First-principles data

Q: What does r²SCAN+rVV10 give for Sc<sub>2</sub>VO<sub>5</sub> [Cmc2<sub>1</sub>]?
A: The K<sub>0</sub> is 175 GPa.

Q: What does r2SCAN give for the (11-23) facet of Sc<sub>2</sub>MnAl<sub>3</sub> [R-3m]?
A: The surface energy per unit area is 1.54 J/m².